DFT results

Ag2Nb4O11 (#9); r2SCAN meta-GGA; nearest neighbours (Nb–O): 1.85 Å; nearest neighbours (Ag–O): 2.47 Å